Computed values

crystal & symmetry & system & functional & density of states within about 0.2 eV of the Fermi energy [states/eV per atom] & ⟨v_F⟩ [10⁵ m/s] \\
\hline
NbAg & P4/mmm & -3% biaxial strain in the (001) plane & PBE & 0.776 & 6.079 \\